Q: What does r2SCAN with independent particles and HSE06's gap, where absorption reaches 1 per μm give for BaAsS3 [P21/c] (remark: by direct transitions alone, 0.09 eV above the indirect gap)?
A: The photon energy at which the absorption coefficient reaches 1 μm⁻¹ is 3.36 eV.

Q: What does r2SCAN+rVV10 give for Cs2GeTe2S [C2/m]?
A: The volume per atom is 41 Å³/atom.

Q: What does r2SCAN+rVV10 give for calcium bromide chloride [Pca21]?
A: The volume per atom is 27 Å³/atom.

Q: What does r2SCAN meta-GGA give for NaB2AsO6 [R-3]?
A: The calculated density is 3.68 g/cm3, the energy above the lowest-energy combination of other phases is 28 meV/atom and the cohesive energy of the solid is 5.42 eV/atom.

Q: What does r2SCAN meta-GGA give for CuSi2P3 [Cc]?
A: The average electron effective mass is 0.38 mₑ.

Task: estimate the HSE06 hybrid DFT result for boron nitride [R3m].
Answer: formation energy -1.3 eV/atom
Measurements on BN (phase not stated) find a formation enthalpy of -59.97 kcal/mol (298 K, crystalline, fluorine bomb calorimetry).

Q: What does HSE06 hybrid DFT give for Ba2MgIn2As4 [C222]?
A: The theoretical E_g^dir is 0.81 eV and the calculated density is 5.42 g/cm3.

Task: estimate the DD-r2SCANH with spin-orbit coupling result for ordered CsBr0.5Cl2.5 [R-3m].
Answer: DD-r2SCANH minimum direct gap minus fundamental gap 0.12 eV